Computed values

dielectric-dependent r2SCAN hybrid on r2SCAN geometries predicts that the basal 90° Shockley partial in AlN (P63mc) (Burgers vector 1/3⟨1-100⟩, line along ⟨11-20⟩, glide plane (0001), lowest core structure found, dipole array with cores 14 Å apart) (remark: not checked against measurements; a split core, whose energy depends on the cell) has a total energy per unit length of dislocation line, E_core + E_el + E_SF, Al/N core average of 1.644 eV/Å. HSE06 on r2SCAN geometries gives the a-type threading dislocation in indium(III) nitride (InN) (#186) (Burgers vector 1/3⟨11-20⟩, line along [0001], glide plane (1-100), core structure: 4 ring, dipole array with cores 20 Å apart) (remark: not checked against measurements; the cell has little or no gap, so it may not be converged) a dislocation energy per unit length, including core and elastic contributions of 1.740 eV/Å. HSE06 on r2SCAN geometries predicts that the screw-oriented perfect dislocation in indium(III) arsenide (InAs) (#216) (Burgers vector 1/2⟨110⟩, line along ⟨110⟩, core structure: glide set, reconstructed with a double period, dipole array with cores 21 Å apart) (remark: not checked against measurements) has a dislocation energy per unit length, including core and elastic contributions of 0.624 eV/Å. HSE06 on r2SCAN geometries predicts that the 90° Shockley partial in BAs (F-43m) (Burgers vector 1/6⟨112⟩, line along ⟨110⟩, glide plane (111), core structure: glide set, with the double-period reconstruction, dipole array with cores 17 Å apart) (remark: not checked against measurements) has a total energy per unit length of dislocation line, E_core + E_el + E_SF, As/B core average of 0.924 eV/Å.